DFT results

[LAK on r²SCAN geometries] a-InGaZnO4 (cooling rate 270 K/ps), In atom (bonded to 5 O at 2.03 to 2.42 Å), melt-quench model no. 3, without defects (remark: such values missed their lab check, which had only other elements; a learned potential made the glass): C_Q (e²qQ/h) of ¹¹⁵In = 231 MHz